DFT results

A surface O atom (bonded to 2 Hf, and to Hf of the adsorbate; 0.7 Å below the adsorbate-free surface's top heavy atom; one of 2 alike) beside the adsorbed product of the step O-Hf(NMe2)3* + H2O → O-Hf(NMe2)2(OH)* + HNMe2 (earlier: Hf(NMe2)4 binds at O-H and loses NMe2 as HNMe2) on OH-terminated m-HfO2(001) (7.6 bridging OH nm⁻²) (surface coverage 0.95 nm⁻²) was studied in r2SCAN on r2SCAN+rVV10 geometries (remark: the product may have lower forms), where its atoms-in-molecules (AIM) charge on O in the ground state equals -1.32 e, its Bader charge on O in the core-hole state, including the charge of the hole equals -0.80 e and its range of initial-state O 1s core-level shifts among like atoms (max − min) equals 0.32 eV.